clean Si-Co-Si trilayer-terminated CoSi2(111), surface Si atom (bonded to 3 Co and 3 Si, and to N of the adsorbate; 0.1 Å below the adsorbate-free surface's top heavy atom) beside intact adsorbed aniline, 0.91 nm⁻² coverage; PBEsol ΔSCF on r²SCAN+rVV10 geometries (remark: its lab check passed, but had no case like this); Si 2p3/2 binding energy (referenced to the Fermi level, calibrated to one measured line) 99.66 eV; ΔBE(Si 2p3/2) vs. the substrate peak 0.08 eV
α-quartz SiO2(10-10) with 7.6 vicinal silanols per nm², Si atom (in C3H9Si; bonded to 3 C, and to O of the surface) of the adsorbed product of the step O-H* + SiMe3(NMe2) → O-SiMe3* + HNMe2, 0.76 nm⁻² coverage; PBEsol ΔSCF on r²SCAN+rVV10 geometries (remark: its lab check passed, but had no case like this; the product may have lower forms); Si 2p3/2 XPS binding energy referred to the vacuum level of the surface before adsorption and calibrated to a single measured peak 106.48 eV; ΔBE(Si 2p3/2) vs. the substrate peak -2.05 eV
bare Si(100) p(2×2) surface with tilted dimers, surface Si atom (bonded to 3 Si, and to Se of the adsorbate; 0.3 Å below the adsorbate-free surface's top heavy atom) beside reacted H2Se (split into HSe (on Si) and H (on Si)), 0.85 nm⁻² coverage; HSE06 ΔSCF on r²SCAN+rVV10 geometries (remark: its lab check passed, but had no case like this; other products may be lower); Si 2p3/2 XPS binding energy referred to the vacuum level of the surface before adsorption and calibrated to a single measured peak 104.54 eV; ΔBE(Si 2p3/2) vs. the substrate peak 0.25 eV
beta-Si3N4 (0001) (clean surface), surface Si atom (bonded to 3 N, and to Cl of the adsorbate; 0.2 Å below the adsorbate-free surface's top heavy atom) beside reacted AlMe2Cl (split into Al (on N), 2 × CH3 (on Si) and Cl (on Si)), 0.67 nm⁻² coverage; HSE06 ΔSCF on r²SCAN+rVV10 geometries (remark: its lab check passed, but had no case like this; the surface is metastable, as it has a lower form; other products may be lower); Si 2p3/2 XPS binding energy referred to the vacuum level of the surface before adsorption and calibrated to a single measured peak 107.86 eV; ΔBE(Si 2p3/2) vs. the substrate peak 1.05 eV
clean (010)-oriented NiSi surface (Pnma convention, b shorter than a and c), surface Si atom (bonded to 4 Ni and Si, and to S of the adsorbate; 0.1 Å above the adsorbate-free surface's top heavy atom) beside reacted SOCl2 (split into OS (on Ni and Si) and 2 × Cl (on Si)), 0.89 nm⁻² coverage; r²SCAN ΔSCF on r²SCAN+rVV10 geometries (remark: its lab check passed, but had no case like this; the thin slab distorts; the surface is metastable, as it has a lower form; other products may be lower); Si 2p3/2 binding energy (referenced to the Fermi level, calibrated to one measured line) 99.44 eV; ΔBE(Si 2p3/2) vs. the substrate peak -0.12 eV; Si 2p3/2 core-level shift excluding final-state screening, relative to the same line of the substrate -0.09 eV; relaxation contribution to the Si 2p3/2 chemical shift with respect to the substrate peak -0.03 eV
amorphous InGaZnO4 bearing 6.9 OH groups per square nanometer, Si atom (in SiH3; bonded to 3 H, and to O of the surface) of the adsorbed product of the step O-H* + SiH3(NiPr2) → O-SiH3* + HNiPr2, 0.86 nm⁻² coverage; PBEsol ΔSCF on r²SCAN+rVV10 geometries (remark: its lab check passed, but had no case like this; one small patch, and a learned potential made the glass; the surface is metastable, as it has a lower form; the product may have lower forms); Si 2p3/2 XPS binding energy referred to the vacuum level of the surface before adsorption and calibrated to a single measured peak 105.90 eV
bare Ru(0001), Si atom (bonded to N and 3 C) of intact adsorbed trimethyl(pyrrolidino)silane, coverage 0.99 per nm²; RPBE ΔSCF on r²SCAN+rVV10 geometries (remark: its lab check passed, but had no case like this; the hole is probably overscreened in this small cell); Si 2p3/2 binding energy (referenced to the Fermi level, calibrated to one measured line) 101.05 eV
monoclinic HfO2(-111) hydroxylated to 2.3 bridged and 2.3 terminal OH groups/nm², Si atom (in Cl5Si2; bonded to 3 Cl and Si) of the adsorbed product of the step O-H* + Si2Cl6 → O-Si(SiCl3)Cl2* + HCl (SiCl3 = trichlorosilyl), 0.76 nm⁻² coverage; r²SCAN ΔSCF on r²SCAN+rVV10 geometries (remark: its lab check passed, but had no case like this; the product may have lower forms); Si 2p3/2 XPS binding energy referred to the vacuum level of the surface before adsorption and calibrated to a single measured peak 106.78 eV
bare C54-phase TiSi2(001), surface Si atom (bonded to Si and 4 Ti, and to Ta of the adsorbate; 0.1 Å below the adsorbate-free surface's top heavy atom; one of 2 alike) beside reacted TaCl5 (split into Cl4Ta (on Si and Ti) and Cl (on Ti)), 0.64 nm⁻² coverage; r²SCAN ΔSCF on r²SCAN+rVV10 geometries (remark: its lab check passed, but had no case like this; the thin slab distorts; the surface is metastable, as it has a lower form; other products may be lower); Si 2p3/2 binding energy (referenced to the Fermi level, calibrated to one measured line) 99.07 eV; ΔBE(Si 2p3/2) vs. the substrate peak 0.10 eV; Si 2p3/2 core-level shift excluding final-state screening, relative to the same line of the substrate 0.06 eV; relaxation contribution to the Si 2p3/2 chemical shift with respect to the substrate peak 0.04 eV
Si0.5Ge0.5(100) surface with OH bound to the Si atom and H to the Ge atom of each dimer, on alternating sides of the row, surface Si atom (bonded to O, Si and 2 Ge; 1.6 Å below the surface's top heavy atom; one of 2 alike); r²SCAN ΔSCF on r²SCAN+rVV10 geometries (remark: one random arrangement of the alloy); Si 2p3/2 core-electron binding energy (CEBE) relative to vacuum after calibration to a single measured line 104.53 eV; ΔBE(Si 2p3/2) vs. the substrate peak 0.89 eV; Si 2p3/2 core-level shift excluding final-state screening, relative to the same line of the substrate 0.51 eV; relaxation contribution to the Si 2p3/2 chemical shift with respect to the substrate peak 0.38 eV